| crystal | symmetry | functional | average of the 4 shortest interatomic distances from the Mg site [angstrom] |
|---|---|---|---|
| Mg5Se2Te3 | Cm | PBE | 2.730 |
| Mg2Zn2Se3Te | Pm | PBEsol | 2.588 |
| HgMg7Te8 | Pm | r2SCAN | 2.797 |
| Sn$_2$MgO$_3$ | P2$_1$/m | PBEsol | 1.989 |
| Mg3HgS3Se | Pm | PBEsol | 2.477 |